PBEsol with a finer k-mesh on r2SCAN+rVV10 geometries predicts that an MFM capacitor at V = 0 (film: Pca21 ZrO2 (001), both electrodes: Mo (110)) (8 cation planes thick, bcc Mo strained to fit the film, abrupt single-domain model, polarization counted from cubic fluorite, with 1/2 F added for each outermost cation at its top interface, polarized toward the top interface) (remark: not checked against measurements; includes any change in the interface's reconstruction) has an energy change from the stoichiometric interface (relative to F2 at 0 K, uncorrected) of -3.95 eV per F added.

LDA on r2SCAN+rVV10 geometries gives a ferroelectric o-phase (Pca21) ZrO2 (001) layer between two grounded Ti-terminated TiN (111) contacts (8 cation planes thick, rock-salt TiN strained to fit the film, abrupt single-domain model, polarization counted from cubic fluorite, with 1/2 F added for each outermost cation at its top interface, polarized toward the top interface) (remark: not checked against measurements; includes any change in the interface's reconstruction) an energy change from the stoichiometric interface (relative to F2 at 0 K, uncorrected) of -4.87 eV per F added.